formula & case & theory & remark & quadrupole coupling C_Q of ¹⁷O [MHz] & field-gradient asymmetry η \\
\hline
a-InGaZnO$_4$ (low density, 5.24 g/cc) & O atom (bonded to 1 In, 1 Ga and 1 Zn at 1.84 to 2.18 Å), sample 2, generated by quenching, no defect introduced & r2SCAN & such values missed their lab check; a learned potential made the glass & -4.36 & 0.67 \\